DD-RSH-CAM gives Mo-site Mn in 3R-MoS$_{2}$ (remark: this charge state isn't settled) a d$_{min}$(Mn–S), q = 0 of 2.37 Å, a displacement of Mn from the lattice site in charge state 0 of 0.10 Å, a d$_{min}$(Mn–S), q = -1 of 2.36 Å, a displacement of Mn from the lattice site in charge state -1 of 0.10 Å, a d$_{min}$(Mn–S), q = -3 of 2.34 Å and a displacement of Mn from the lattice site in charge state -3 of 0.15 Å.